First-principles data

crystal	space group	case	functional	ΔE_O (RPBE) [eV]
LiAlS4	P21/c	(111) surface	RPBE	0.95